DFT results

MS2 run on HfTi3C2N2 in Pmmm, -0.5% biaxial strain in the (001) plane finished: calculated band gap Eg = 0.00 eV
DD-PBE0 run on hexagonal GaS, at 1 GPa finished: calculated band gap Eg = 2.45 eV; vs lab value: GaS (P63/mmc) at ambient pressure: band gap 2.5 eV
HSE06 run on WSi2C3 in Cmc21 finished: calculated band gap Eg = 0.00 eV
MS-B86bl run on Ag3InSb2 in Cmcm finished: calculated band gap Eg = 0.00 eV